Calculated properties

| Crystal | Space group | Functional | Result |
|---|---|---|---|
| La2Mg3Bi4 | P-3m1 | HSE06 hybrid DFT | theoretical direct band gap 0.64 eV |
| ThFe3Al2 | Cmmm | r2SCAN meta-GGA | highest magnetic moment on any atom 2.63 μ_B; magnetisation μ0M 0.84 T; Fermi-level spin polarization magnitude 25 %; min(E_non-FM) − EFM 47 meV per magnetic atom |